Formula & Symmetry & Case & Theory & Result \\
\hline
tetragonal ZnGa₂SnN₄ & I4̄ & - & r²SCAN & shear modulus 90 GPa; Young's modulus 229 GPa \\
cubic Cu₄Hf₃S₈ & P4₃32 & - & r2SCAN+rVV10 & crystal density 6.01 g cm⁻³; ΔE vs. competing phases 18 meV/atom; cohesion energy 5.24 eV atom⁻¹ \\
tetragonal Pb₂MnO₄ & P4₂/mbc & - & r2SCAN+U & shear modulus 17 GPa; Young's modulus 47 GPa \\
CaNiO3 & R-3 & - & r2SCAN+U+rVV10 & net spin moment 0.00 μB per atom \\
LuZrCo2Si2 & P21/m & - & r²SCAN & formation energy from the elements -0.77 eV atom⁻¹ \\
triclinic BaTi₆O₁₃ & P1̄ & - & r²SCAN & shear modulus 70 GPa; Young's modulus 180 GPa \\
monoclinic Co₂V₂O₇ & P2₁/c & - & r2SCAN+U & crystal density 4.28 g cm⁻³; ΔE vs. competing phases -8 meV/atom \\
tetragonal Nb₅Hg₂Te₂(001) surface & I4/mmm & alternative slab cut & r2SCAN+rVV10 & work function 4.30 eV \\